DFT results

Compound	Method	Energy referenced to the starting point [eV]
Si defect model 486622 (atoms added: 1 B and 2 Zn, atoms removed: 1 Si, net charge: +1)	PBEsol	0.26